{"compound": "YCuSe2", "space_group": "Pnma", "method": "r²SCAN", "ion-clamped dielectric constant (r²SCAN)": 8.04}
{"compound": "KBaZrTaO₆", "space_group": "No. 216", "method": "r²SCAN", "ion-clamped dielectric constant (r²SCAN)": 4.58}
{"compound": "AgBe2AlO4", "space_group": "R-3m", "method": "r²SCAN", "ion-clamped dielectric constant (r²SCAN)": 4.45}
{"compound": "Li4Ca3Si2N6", "space_group": "C2/m", "method": "r²SCAN", "ion-clamped dielectric constant (r²SCAN)": 4.59}
{"compound": "K₂Ba₃Mg₂H₁₂", "space_group": "No. 166", "method": "r²SCAN", "ion-clamped dielectric constant (r²SCAN)": 3.69}
{"compound": "Si₆C₆H₇", "space_group": "No. 9", "method": "r²SCAN", "ion-clamped dielectric constant (r²SCAN)": 3.96}
{"compound": "SrAgTiTaO₆", "space_group": "No. 146", "method": "r²SCAN", "ion-clamped dielectric constant (r²SCAN)": 5.75}
{"compound": "AgCu₂TaSe₄", "space_group": "No. 111", "method": "r²SCAN", "ion-clamped dielectric constant (r²SCAN)": 6.00}
{"compound": "Zn₂GaSbN₄", "space_group": "No. 7", "method": "r²SCAN", "ion-clamped dielectric constant (r²SCAN)": 6.39}
{"compound": "Cs2PtI6", "space_group": "Fm-3m", "method": "r²SCAN", "ion-clamped dielectric constant (r²SCAN)": 4.67}
{"compound": "SF₆", "space_group": "No. 164", "method": "r²SCAN", "ion-clamped dielectric constant (r²SCAN)": 1.87}
{"compound": "Cu2CdSiSe4", "space_group": "I-42m", "method": "r²SCAN", "ion-clamped dielectric constant (r²SCAN)": 8.51}